{"formula": "4H-silicon carbide", "case": "substitutional Be on the Si site next to the O interstitial, 4H polytype, charge -1, spin 1/2, on the quasi-cubic site of Si, about Cs symmetry, nucleus: Si with 1 O at 1.67 Å and 3 C at 1.83 to 1.87 Å, 2.49 Å from the atom with the most spin", "xc": "PBEsol on HSE06 geometries", "remark": "the isotropic part lacks core polarization", "²⁹Si Fermi contact term [MHz]": -52.8, "axial spin-dipolar term b of the ²⁹Si A-tensor (A∥ = a_iso + 2b) [MHz]": -2.11}